Simulation summary

With PBEsol on r2SCAN geometries, we obtain for one impact of a neutral 35 eV Ar atom on Si0.5Ge0.5(100)-(2×1), with one Cl on each dimer atom (incident along the normal, aimed at a point 0.1 Å from the highest atom, which is Cl, on a line that passes 0.10 Å from Cl 2.0 Å above the top and 0.75 Å from Ge at the top, slab at 0 K, at the moment of the greatest force on the projectile) (remark: not checked against measurements; one trajectory, not a mean) a potential energy relative to the slab at rest and the projectile at infinity of 17.88 eV.

Calculations on one impact of a neutral 25 eV F atom on F/Si(100)-(2×1) (two F per dimer, one on each atom) (incident along the normal, aimed at a point 0.1 Å from the highest Si atom, on a line that passes 0.59 Å from F 1.5 Å above the top and 0.10 Å from Si at the top, slab at 0 K, at the moment of the greatest force on the projectile) with r2SCAN+rVV10 on r2SCAN geometries (remark: not checked against measurements; one trajectory, not a mean) yield a potential energy relative to the slab at rest and the projectile at infinity of 7.10 eV.

Calculations on one impact of a neutral 25 eV C atom on clean m-HfO2(-111) (incident along the normal, aimed at a point 0.1 Å from the highest Hf atom, on a line that passes 1.69 Å from O at the top and 0.10 Å from Hf 0.9 Å below the top, slab at 0 K, at the moment of the greatest force on the projectile) with RPBE on r2SCAN geometries (remark: not checked against measurements; one trajectory, not a mean) yield a potential energy relative to the slab at rest and the projectile at infinity of 22.56 eV.

Calculations on one impact of a neutral 25 eV Ar atom on F-exchanged α-quartz SiO2(0001) (9.7 geminal silanols per nm², 6.3 OH→F exchanges per nm²) (incident along the normal, on a line that passes 0.42 Å from F at the top and 1.70 Å from H 0.1 Å below the top, slab at 0 K, at the moment of the greatest force on the projectile) with r²SCAN (remark: not checked against measurements; one trajectory, not a mean) yield a potential energy relative to the slab at rest and the projectile at infinity of 9.35 eV.

Calculations on one impact of a neutral 25 eV Ar atom on single WSe2 sheet (incident along the normal, aimed at a point 0.1 Å from the highest atom, which is Se, on a line that passes 0.10 Å from Se at the top and 1.81 Å from W 1.7 Å below the top, slab at 0 K, at the moment of the greatest force on the projectile) with r²SCAN (remark: not checked against measurements; one trajectory, not a mean) yield a potential energy relative to the slab at rest and the projectile at infinity of 17.33 eV.

Calculations on one impact of a neutral 50 eV Ar atom on Mo(110) covered by a half-monolayer O adlayer in threefold hollows, (2×1) periodicity (incident along the normal, aimed at a point 0.1 Å from the highest atom, which is O, on a line that passes 0.10 Å from O 1.1 Å above the top and 1.65 Å from Mo at the top, slab at 0 K, at the moment of the greatest force on the projectile) with r²SCAN (remark: not checked against measurements; one trajectory, not a mean) yield a potential energy relative to the slab at rest and the projectile at infinity of 19.90 eV.

With r²SCAN, we obtain for one impact of a neutral 25 eV H atom on reconstructed β-Si3N4(0001) surface, free of adsorbates (incident along the normal, aimed at a point 0.1 Å from the highest Si atom, on a line that passes 0.10 Å from Si 0.6 Å below the top and 1.66 Å from N at the top, slab at 0 K, at the moment of the greatest force on the projectile) (remark: not checked against measurements; the pseudopotentials make the closest collision's repulsion too low; one trajectory, not a mean) a potential energy relative to the slab at rest and the projectile at infinity of 23.92 eV.

Calculations on one impact of a neutral 50 eV Ar atom on bare TiN(100) (incident along the normal, aimed at a point 0.1 Å from the highest Ti atom, on a line that passes 0.10 Å from Ti 0.2 Å below the top and 0.10 Å from N 2.2 Å below the top, slab at 0 K, at the moment of the greatest force on the projectile) with PBEsol on r2SCAN geometries (remark: not checked against measurements; one trajectory, not a mean) yield a potential energy relative to the slab at rest and the projectile at infinity of 29.17 eV.